rhombohedral Zn$_5$Al$_{18}$O$_{32}$ [R3m] was studied in HSE06, where its magnetic moment equals 0.00 μB/atom.